DFT results

crystal & system & method & remark & result \\
\hline
clean germanium (001) surface with a 2×1 reconstruction & reaction SnCl2(g) → SnCl2* (addition to dangling bonds; the Sn atom bridges the two sites) at the two atoms of one dimer (bare Ge and bare Ge), surface supercell of 2.56 nm² & HSE06-D3(BJ)//r²SCAN+rVV10 & not checked against measurements & reaction energy with the separated reactants as the zero of energy, to the product -1.23 eV \\
reaction Ni(CH3CH(CH2)CH3)Cl* → NiCl* + CH3CH(CH2)CH3* on Al-terminated NiAl(100) & - & optB88-vdW//rev-vdW-DF2 & this method puts whole depositions too far uphill & reaction energy relative to isolated adsorbed species, without coadsorbate interactions -0.25 eV \\
elementary step SiH$_2$I$_2$* → SiHI$_2$* + H* on CoSi$_2$(111) (Si termination) with N,N'-diisopropylacetamidinate pre-adsorbed at 1.3 per nm² & 1.49 nm² cell, iPr-amd: N,N'-diisopropylacetamidinate & r²SCAN+rVV10//rev-vdW-DF2 & not checked against measurements & reaction energy relative to isolated adsorbed species, without coadsorbate interactions -1.08 eV \\
hydroxylated anatase TiO2(001), with 4.7 terminal OH per nm² & reaction O-H* + Zr(NMe2)4 → O-Zr(NMe2)3* + HNMe2 (first ligand exchange), 1.28 nm² cell & RPBE//r²SCAN+rVV10 & not checked against measurements & best-site reaction energy including product desorption, from separated reactants to separated products (best of the sites found) 1.00 eV \\